First-principles data

At the LDA level, AlCd2LiSe4 (I-4) shows an electron effective mass of 0.16 electron masses.

At the r²SCAN level, O8Sb2Sr3 (R-3m) (-1% biaxial strain in the (0001) plane) shows an electron effective mass of 0.40 electron masses.

According to LAK, Al4ZrGeO10 (Amm2) has an electron effective mass of 0.52 electron masses.

According to GGA-PBEsol, Cs4CuRbSb2 (R-3m) has an electron effective mass of 0.20 electron masses.

At the GGA-PBEsol level, Cs2CdGeTe4 (I-42m) shows an electron effective mass of 0.37 electron masses.

At the GGA-PBEsol level, lead(II) zirconate (Amm2) (+0.75% uniaxial strain along [001]) shows an electron effective mass of 0.35 electron masses.

At the PBEsol+D3(BJ) level, Ca3PSb (Pmmn) shows an electron effective mass of 0.42 electron masses.

At the SOGGA level, AgAl2CuS4 (I-42m) (at 20 GPa) shows an electron effective mass of 0.49 electron masses.